First-principles data

HSE06 predicts that interstitial O paired with Y incorporated on the Al sublattice in corundum (Al₂O₃) (charge +1, spin 1/2, about C1 symmetry, nucleus: O with 1 O at 1.32 Å, 1 Al at 1.79 Å and 1 Y at 2.45 Å, part of the defect and with the most spin) has a ¹⁷O principal hyperfine coupling constant (smallest in magnitude) of 53.1 MHz, an oxygen-17 hyperfine interaction tensor eigenvalue with the middle absolute value of 54.3 MHz, an oxygen-17 hyperfine interaction tensor eigenvalue farthest from zero of -226 MHz and a core-polarisation term of the isotropic ¹⁷O HFCC of 77.3 MHz. HSE06 gives an interstitial Cu atom paired with Lu incorporated on the Hf sublattice in monoclinic HfO₂ (P2₁/c) (charge +1, spin 1/2, about C1 symmetry, nucleus: O with 1 Cu at 1.90 Å, 2 Hf at 2.13 to 2.15 Å and 1 Lu at 2.28 Å, 1.9 Å from the atom with the most spin) a ¹⁷O principal hyperfine coupling constant (smallest in magnitude) of -14.4 MHz, an oxygen-17 hyperfine interaction tensor eigenvalue with the middle absolute value of -14.5 MHz, an oxygen-17 hyperfine interaction tensor eigenvalue farthest from zero of -64.0 MHz and a core-polarisation term of the isotropic ¹⁷O HFCC of 13.1 MHz. HSE06 predicts that W incorporated on the Zr sublattice in monoclinic O₂Zr (charge +1, spin 1/2, about C1 symmetry, nucleus: O with 1 W at 2.02 Å and 2 Zr at 2.10 Å, 2.02 Å from the atom with the most spin) has a ¹⁷O principal hyperfine coupling constant (smallest in magnitude) of 3.89 MHz, an oxygen-17 hyperfine interaction tensor eigenvalue with the middle absolute value of -5.51 MHz, an oxygen-17 hyperfine interaction tensor eigenvalue farthest from zero of 5.72 MHz and a core-polarisation term of the isotropic ¹⁷O HFCC of 0.59 MHz.